Computed values

We ran rev-vdW-DF2 on HCN(a) → CH(a) + N(a) on the Ru(101̄5) facet and found that its C-N distance in the transition state (breaking bond) is 2.04 Å, its magnitude of the transition state's imaginary frequency (rigid slab) is 373 cm-1, its net Bader charge on the adsorbate in the transition state is -1.12 e and its zero-point correction to the forward barrier is -0.05 eV.
When a surface O atom (bonded to Si, and to Al of the adsorbate; 0.3 Å below the adsorbate-free surface's top heavy atom) beside the adsorbed product of the step O-AlMe2* + H2O → O-AlMe(OH)* + CH4 (earlier: AlMe3 monomer binds at O-H and loses Me as CH4) on α-cristobalite SiO2(101) with 4.9 single silanols per nm² (coverage 0.61 per nm²) is calculated with r2SCAN on r2SCAN+rVV10 geometries (remark: the product may have lower forms), the Bader charge of O (ground state) is -1.62 e and the Bader charge of O (with the core hole, counting its charge) is -0.89 e.
When an O atom (bonded to 3 In; to 3 In and 1 Zn without the defect; 1.86 Å from the defect) at an O vacancy holding two H (charge +2; as one H on metal and a hydroxyl; the missing O was bonded to 1 In, 1 Ga and 2 Zn; nearest metals Ga at 1.8 Å, Zn at 2.1 Å, In at 2.3 Å, Zn at 2.5 Å and Zn at 3.3 Å) in a-InGaZnO₄ obtained at a quenching rate of 270 K ps⁻¹ is calculated with r²SCAN (remark: such values missed their lab check; a learned potential made the glass), the quadrupole coupling C_Q of ¹⁷O is 4.02 MHz and the field-gradient asymmetry η is 0.51.
When an O atom (bonded to F and 2 Al of the surface) of reacted atomic O (turned into FO (with F from the slab, on Al)) on fluorinated α-Al₂O₃(0001) surface with 15.3 bridging F atoms per nm² (coverage 0.73 per nm²) is calculated with HSE06 ΔSCF on r2SCAN+rVV10 geometries (remark: not checked against measurements; other products may be lower; less sure, as electrons probably drifted into a level that the hole pulls down), the core-level O 1s binding-energy shift (relative to O bonded to 2 H in gaseous H2O) is 0.89 eV.
We ran HSE06 on a defect pair of Al at the Si position and the N vacancy in β-Si₃N₄ (space group P6₃/m, No. 176) (charge -1, spin 1/2, on the N site with 3 Si at a mean 1.73 Å, about Cs symmetry, nucleus: Al with 3 N at 1.87 to 1.89 Å, part of the defect, 2.72 Å from the atom with the most spin) (remark: the isotropic part lacks core polarization) and found that its isotropic ²⁷Al hyperfine coupling a is -47.5 MHz and its axial ²⁷Al hyperfine coupling b (A∥ = a + 2b) is 6.60 MHz.
When the reaction Mo(acac)3(g) + 9/2 HCHO(g) → Mo(s) + 9/2 C2H2(g) + 21/2 CO(g) + 21/2 H2(g) (acac: acetylacetonate) is calculated with optB88-vdW//rev-vdW-DF2 (remark: this method missed its lab check, putting depositions too far uphill), the electronic reaction energy is 22.54 eV, the reaction free energy with each gas at 1 bar (200 °C) is 6.05 eV, the reaction free energy with each gas at 1 bar (300 °C) is 3.21 eV and the reaction free energy with each gas at 1 bar (400 °C) is 0.35 eV.
We ran r²SCAN on the O vacancy in m-HfO₂ (charge +2, on the O site with 3 Hf at 2.04 to 2.14 Å) and found that its Bader charge of O (one atom 2.1 Å from the defect's centre) is -1.37 e, its Bader charge of Hf (mean over 3 atoms 2.3 Å from the defect's centre) is 2.61 e, its Bader charge of O (one atom 2.4 Å from the defect's centre) is -1.31 e, its Bader charge of O (one atom 2.5 Å from the defect's centre) is -1.31 e, its Bader charge of O (mean over 3 atoms 2.7 Å from the defect's centre) is -1.31 e and its Bader charge of O (mean over 2 atoms 2.9 Å from the defect's centre) is -1.35 e.
We ran rev-vdW-DF2 on the band of the Si-H stretch of SiH bonded to three Si (one mode per cell) at the reacting site after the step PH3(g) → PH2* + H* (at two neighbouring top atoms (bare Si and bare Si)) on Si(111) with adsorbed H covering the rest of the surface (1.2 nm² cell) (remark: the product may have lower forms) and found that its harmonic wavenumber is 2072 cm-1.